Calculated properties

Calculations on the reaction O-H* + MoO2Cl2 → O-MoO2Cl* + HCl at a full inhibitor layer of butanethiol (bound by BuSH + OH* → C4H9S* + H2O; 3.8 per nm²), less one molecule per cell, on hydroxylated monoclinic HfO2(-111) slab with a terminal OH density of 2.3 nm⁻² and a bridging OH density of 2.3 nm⁻² (1.31 nm² cell) with HSE06-D3(BJ)//r²SCAN+rVV10 (remark: not checked against measurements; from a constrained structure, not a true saddle) yield a ΔE_TS (vs. separated reactants) of -0.89 eV, an activation energy from the adsorbed state of 1.31 eV and a ΔE‡ shift of the TS level by the inhibitor (inhibited − uninhibited, best site on each) of 1.10 eV.